Simulation summary

Formula	Space group	System	Method	Remark	Result
reaction RhCl(CO)2(g) + Al(CH3)3(g) → Rh(s) + Al(CH3)2Cl(g) + 2 CO(g) + CH3(g)	-	-	r2SCAN+rVV10//rev-vdW-DF2	this method missed its lab check, putting depositions too far uphill	electronic energy change of the reaction, ΔE 0.89 eV; ΔG_rxn (200 °C, each gas at 1 bar) -0.49 eV; ΔG_rxn (300 °C, each gas at 1 bar) -0.75 eV; ΔG_rxn (400 °C, each gas at 1 bar) -1.00 eV
CoSi	P213	free-standing 0.44 nm thick (100) film, 8 atomic layers, both faces Co/Si-terminated and cut 0.87 Å above the next Co/Si layer	PBEsol on rescaled r2SCAN geometries	not checked against measurements; the relaxation wasn't fully converged	energy ΔE above the bulk crystalline phase (T = 0 K) 0.671 eV atom⁻¹; (E − E_bulk)/A at 0 K (A the nominal surface area) 2.23 J m-2
the gas-phase dissociative ionization e⁻ + C2N2 → NCC⁺ + N + 2 e⁻	-	parent molecule: cyanogen	CCSD(T)//ωB97X-D3(BJ)	-	0 K thermochemical threshold energy 19.30 eV
gas-phase dissociative ionization e⁻ + pyrimidine → C4H3N2 (SMILES [c]1cncnc1) + H⁺ + 2 e⁻	-	-	PBE0-D3(BJ)//ωB97X-D3(BJ)	-	0 K thermochemical threshold energy 18.37 eV
a free-standing (001) film of 6 cation layers cut from monoclinic (P21/c) ZrO2	-	with 2 HCl taken up on each face per 27 Å² cell	r2SCAN+rVV10	not checked against measurements	surface formation energy (mean of both faces, relative to the crystal and free HCl at 0 K) -0.15 J m-2; energy with respect to the bulk monoclinic (P21/c) phase and isolated HCl at 0 K -43.2 meV per cation; adsorption energy per HCl relative to the bare film (negative if favorable) -1.659 eV
an isolated pair of neutral Cd and Cs atoms	-	lowest electronic state found, relative to the separate atoms	scalar-relativistic ωB97M-V	not checked against measurements	interatomic potential at 0.8 Å 744.7 eV; interatomic potential at 0.9 Å 473.8 eV; interatomic potential at 1 Å 301.1 eV; interatomic potential at 1.1 Å 193.8 eV; interatomic potential at 1.2 Å 127.5 eV; interatomic potential at 1.3 Å 85.94 eV
the gas-phase ligand exchange TaF5 + SiH3N(CH3)2 → Ta(N(CH3)2)F4 + SiH3F	-	-	ωB97X-D3(BJ)	-	Δ‡S at 298 K and 1 bar (singlet PES, referenced to separated reactants) -192.8 J/(mol K); ΔZPE‡ (singlet, relative to separated reactants) 8.4 kJ/mol
a shorted capacitor of wurtzite AlN (0001) between W(110) electrodes	-	8 cation planes thick, bcc W strained to fit the film, abrupt single-domain model	PBEsol on r2SCAN+rVV10 geometries	the same calculation in r2SCAN+rVV10 missed its lab check; includes any change in the interface's bonding	change in electron Schottky barrier height on polarization reversal (P away from minus toward the electrode) -0.81 eV
surface step Ir(CH2CHCH2)2* + O* → Ir(CH2CHCH2)(CH2CHCH)* + OH* on the (111) face of iridium	-	-	harmonic transition-state theory on RPBE//rev-vdW-DF2	the barrier may be far too high, as the path may not begin at the reactant's lowest pose	log10 of the site-normalized forward rate constant in s⁻¹ at unit coverages, 200 °C 1.3; log10 of the site-normalized forward rate constant in s⁻¹ at unit coverages, 300 °C 3.5; log10 of the site-normalized forward rate constant in s⁻¹ at unit coverages, 400 °C 4.9; log10 kb (s⁻¹ per site, unit coverages) at 300 °C 2.9
Si(100)-(2×1), with one H on each dimer atom, carrying the product of Si-H* + MoCl5 → Si-MoCl4* + HCl	-	reaction MoCl4* + H2 → MoHCl3* + HCl, 1.18 nm² supercell, gas pressure 10 Pa	transition-state theory on r2SCAN+rVV10	not checked against measurements	log10(k_des/s⁻¹) of the gaseous product at 250 °C 12.5; log10 of the reactive sticking probability at 250 °C -10.4
titanium-doped HfO2 in the polar Pca2_1 phase, Ti on 6.25% of cation sites	-	(111) film, biaxial strain ε = -3%, one quasi-random cation arrangement in a Hf30Ti2O64 cell	r2SCAN+rVV10	-	cell volume per cation 31.64 Å3; average anion off-centering along the polar direction, relative to the fluorite sites 0.309 angstrom; average in-plane normal stress, (σ1 + σ2)/2, tension positive -14.2 GPa
single Co atom on freestanding 1T-HfS2 monolayer with two S vacancies at nearest sites on opposite faces	-	where the adatom comes to rest	r2SCAN+rVV10	the spin state depends on the k-mesh	site-projected moment of Co (Hirshfeld scheme) 0.47 μ_B; net spin moment 1 μ_B